Computed values

- tetragonal CrFeSi₂Y (100) surface (space group I4̄m2), 5.8 Å slab: PET-OMat-S (machine-learned potential) surface formation energy 1.93 J/m^2